optB88-vdW gives MgZnHg2Te4 (space group I-42m) an effective mass of electrons of 0.04 m_0.
PBEsol gives AgSc4AlSe8 (space group P-42m) (remark: doubtful) an effective mass of electrons of 1.90 m_0.
PBEsol predicts that Li3GaN2 (space group Ia-3) (biaxially strained by -1% in the (110) plane) has an effective mass of electrons of 0.35 m_0.
HSE06 gives InAlSe2 (space group I-42d) (at 2 gigapascals) an effective mass of electrons of 0.30 m_0.
HSE06 gives CdSnP2 chalcopyrite (biaxially strained by +2% in the (100) plane) an effective mass of electrons of 0.08 m_0. When unstrained CdSnP2 (I-42d) is measured, the electron mass is 0.035 m_e (density-of-states).
r2SCAN predicts that LaAlTiO5 (space group C2/c) (biaxially strained by -3% in the (001) plane) (remark: doubtful) has an effective mass of electrons of 3.74 m_0.
LDA gives C9H8ClNO3 (space group P-1) (at 1.5 gigapascals) an effective mass of electrons of 2.77 m_0.
LDA predicts that GeSn2Zn3O6 (space group P4mm) (at 1 gigapascals) has an effective mass of electrons of 0.69 m_0.
LDA gives Na3AlF6 (space group I4/mmm) (at 5 gigapascals) an effective mass of electrons of 0.58 m_0.
LDA gives Ti2P2O9 (space group P2_1/c) (+1.6% strain along the [010] axis, no transverse cell relaxation) (remark: doubtful) an effective mass of electrons of 4.81 m_0.
SCAN predicts that W2MoSe6 (space group P-6m2) (+0.75% biaxial strain in the (0001) plane) (remark: doubtful) has an effective mass of electrons of 0.72 m_0.
HSE06+D3(BJ) gives Al4Te2SeS (space group R3m) an effective mass of electrons of 0.40 m_0.
r2SCAN predicts that Rb2HCl (space group P4/mmm) has an effective mass of electrons of 0.58 m_0.
SCAN gives KZn2I5 (space group C2) an effective mass of electrons of 0.40 m_0.
PBEsol gives In4Ga3AlP8 (space group P-4m2) an effective mass of electrons of 0.10 m_0.
LDA gives Ge2H12B2N2 (space group P2_1/c) an effective mass of electrons of 0.69 m_0.
r2SCAN gives BiCN2F (space group Cmcm) an effective mass of electrons of 0.53 m_0.
SG4 gives Na2ZnF4 (space group I4/mmm) an effective mass of electrons of 0.54 m_0.
TASK predicts that Xe (space group Fm-3m) has an effective mass of electrons of 0.46 m_0.
r2SCAN+rVV10 gives Mo2VReTe8 (space group Imm2) (biaxially strained by +1% in the (010) plane) an effective mass of electrons of 1.22 m_0.
rVV10 gives C10H24P2O4 (space group C2/m) (at 2 gigapascals) an effective mass of electrons of 2.11 m_0.
HSE06 predicts that PtSeO4 (space group Cmcm) has an effective mass of electrons of 0.46 m_0.
PBEsol gives Rb2TeSeS4 (space group P1) ([001] axis strained uniaxially by -1.2%) an effective mass of electrons of 0.88 m_0.
LDA gives C6H8B2O4 (space group P-1) (biaxially strained by +1.2% in the (010) plane) an effective mass of electrons of 1.65 m_0.